[r2SCAN] alpha-Si3N4, carbon on the silicon site, Wyckoff 6c, CN = 4 (N), d_avg = 1.74 Å: displacement of C from the lattice site in charge state +1 = 0.67 Å